Compound & Symmetry & Case & Functional & Remark & Surface energy σ [J/m^2] \\
\hline
Co$_2$Al$_5$ (100) & C2/m & 12.6 Å thin film & WC & doubtful: it includes the strain energy of another functional's geometry & 1.81 \\
anti-CdI2-type Ti$_2$O (10$\bar{1}$0) & - & 5.2 Å thin film & DFT (PBE) & - & 2.50 \\
Pb$_2$SnS$_3$ (010) & P2$_1$/m & 8.4 Å thin film & DFT (PBE) & - & 0.19 \\
VRuSi (110) & F$\bar{4}$3m & 4.0 Å thin film & PET-OMat-S (machine-learned potential) & - & 1.84 \\
cubic TiS2 & Fd-3m & (001) surface, 7.4 Å film & DFT (PBE) & - & 0.37 \\
HfNF (100) & Pmn2$_1$ & 6.6 Å thin film & optB88-vdW & - & 1.95 \\
HgZn$_2$SeTe$_2$ (11$\bar{2}$0) & P3m1 & 4.3 Å thin film & DFT (PBEsol) & - & 0.19 \\
FeCo$_2$NiB$_2$ (110) & Fmm2 & 5.4 Å thin film & BLYP & doubtful: it includes the strain energy of another functional's geometry & 1.72 \\